Calculated properties

When the reaction TaI5* → TaI4* + I* on Al-terminated Al3Ta(110) precovered with 7.2 CH3 per nm² (1.4 nm² cell) is calculated with optB88-vdW//rev-vdW-DF2 (remark: the same calculation in rev-vdW-DF2 missed its lab check on clean surfaces' barriers; the layer has a lower arrangement that the search missed; the layer rearranges into a higher form than its reference, and a lower one may exist; any barrier to entering the layer is left out; only an estimate, as no saddle converged), the apparent activation barrier, referenced to the gas-phase reactant is -0.50 eV.